Simulation summary

## Sm4MgCu in F-43m, No. 216
DFT (r2SCAN) results
remark: 4f moments left out
magnetic moment: 0.0 μB/atom

## LaCo4Mn3O12 in Im-3, No. 204
DFT (PBE) results
magnetic moment: 0.0 μB/atom

## K3Ni4F12 in Im-3m, No. 229
DFT (r2SCAN) results
magnetic moment: 0.0 μB/atom

## Y2In in P63/mmc, No. 194
DFT (PBE) results
magnetic moment: 0.1 μB/atom

## BaCd2I6 in P-3m1, No. 164
HSE06+D3 results
magnetic moment: 0.0 μB/atom

## Rb2CrO4 in P-3m1, No. 164
DFT (r2SCAN) results
magnetic moment: 0.0 μB/atom

## Tl2MgTe2 in P-3m1, No. 164
r²SCAN+rVV10 results
magnetic moment: 0.0 μB/atom

## cubic perovskite CsCdBr3 in Pm-3m, No. 221
r²SCAN+rVV10 results
magnetic moment: 0.0 μB/atom

## Bi2SnTe4 in R-3m
DFT (PBE) results
magnetic moment: 0.0 μB/atom

## LiBeF3 in Ibam, No. 72
DFT (PBE) results
magnetic moment: 0.0 μB/atom

## Sc2VTe4 in Cm
r²SCAN+rVV10 results
magnetic moment: 0.0 μB/atom

## LaAlF6 in R-3m, No. 166
DFT (r2SCAN) results
magnetic moment: 0.0 μB/atom

## Rb3FeSe2I2 in I-4m2, No. 119
r²SCAN+rVV10 results
magnetic moment: 0.0 μB/atom

## Eu2AlSiO6 in Fm-3m
DFT (r2SCAN) results
remark: the magnetic order is undecided
magnetic moment: 1.3 μB/atom

## TeO2 in P21, No. 4
hybrid DFT (HSE06) results
magnetic moment: 0.0 μB/atom

## Cr2VMoO8 in P1, No. 1
r²SCAN+U results
magnetic moment: 0.0 μB/atom